- Cs2AgSbI6 double perovskite: PBE0@PBE calculated smallest direct gap 2.631 eV
- Al2GaBNSb3 [Amm2, No. 38]: SevenNet-0 (machine-learned potential) lowest optical phonon at the zone centre (negative if imaginary) 56.91 cm⁻¹
- NbSSe [P-6m2, No. 187], ordered P-6m2 structure with 5% unlike-atom pairs: PET-OMat-S (machine-learned potential) (remark: doubtful: it includes the strain energy of another functional's geometry) formation energy -0.90 eV per atom
- NbPF [Cmmm], -3.6% uniaxial strain along [010], other dimensions held: PET-MAD-S 1.6 (machine-learned potential) energy relative to the unstrained cell 26.42 meV/atom, uniaxial stress, positive in tension -15.15 GPa